Q: What does DD-r2SCANH give for lithium cyanide (Cc) (pressurized to 0.5 GPa)?
A: The calculated band gap is 9.47 eV.

Q: What does PET-OMAD-S (machine-learned potential) give for BaMgAgGa (R3m)?
A: The formation energy is -0.25 eV per atom.

Q: What does HSE give for Pt2SiSn (Fdd2) (on the lattice of Pt2GeSn)?
A: The density of states within about 0.4 eV of the Fermi level is 0.310 states/eV per atom.

Task: estimate the GGA-PBEsol result for Cd4Sn4S2Te5Se (P2/m).
Answer: formation energy -0.32 eV per atom

Q: What does optB88-vdW give for NiAgBr6 (C2/m) (keeping the PdAgBr6 lattice)?
A: The density of states within about 0.2 eV of the Fermi level is 0.765 states/eV per atom.

Q: What does GGA-PBEsol give for Hf3TiO8 (R-3m) (at 16 GPa)?
A: The hole mass (harmonic mean over directions) is 0.733 m_e.

Q: What does PET-OMat-S (machine-learned potential) give for Ta3Ir2PdGaAlIn (Pm) (under uniaxial strain of +1.5% in the [001] direction)?
A: The volume is 16.6 Å³ per atom.

Q: What does MACE-MPA-0 (machine-learned potential) give for CsYbS2 (P6_3/mmc)?
A: The formation energy is -1.29 eV per atom.

Q: What does GGA-PBEsol give for Ni3Rh5 (P4/mmm)?
A: The density of states within about 0.2 eV of the Fermi level is 1.704 states/eV per atom.

Q: What does HSE12s give for Nb3B4 (Immm) ((100) plane strained biaxially by +2%)?
A: The energy relative to the unstrained cell is 16.53 meV/atom and the mean in-plane stress, positive in tension is 12.25 GPa.

Q: What does GGA-PBEsol give for Hf2ZrV3N6 (P-62m)?
A: The volume is 10.1 Å³ per atom.

Task: estimate the GGA-PBEsol result for GaAl2As3 (P3m1) (keeping the GaAl2P3 lattice).
Answer: lowest optical phonon at the zone centre (negative if imaginary) 44.40 cm⁻¹, mean electronic relative permittivity 9.975 and long-wavelength refractive index (mean over directions) 3.158